Crystal  System  Functional  Remark  Result
neutral Sc atom interacting with a neutral Mn atom in vacuum  lowest electronic state found, head-on collision, vs. center-of-mass energy  scalar-relativistic MP2  not checked against measurements; far from CCSD(T), as second order isn't enough  distance of closest approach (at 10 eV) 1.232 Å; distance of closest approach (at 30 eV) 1.093 Å
neutral Be atom interacting with a neutral Nb atom in vacuum  lowest electronic state found, head-on collision, vs. center-of-mass energy  scalar-relativistic PBE0  not checked against measurements  distance of closest approach (at 1000 eV) 0.3511 Å; distance of closest approach (at 3000 eV) 0.2084 Å
an isolated pair of neutral Sc and Os atoms  lowest electronic state found, head-on collision, by centre-of-mass energy  scalar-relativistic MP2  not checked against measurements; lacks spin-orbit coupling, which matters here; far from CCSD(T), as second order isn't enough  distance of closest approach (at 1 eV) 1.527 Å; distance of closest approach (at 3 eV) 1.490 Å; distance of closest approach (at 10 eV) 1.398 Å; distance of closest approach (at 30 eV) 1.256 Å
neutral P atom interacting with a neutral Nb atom in vacuum  lowest electronic state found, head-on collision, vs. center-of-mass energy  scalar-relativistic MP2  not checked against measurements; less sure, as one determinant describes the pair poorly  distance of closest approach (at 30 eV) 1.278 Å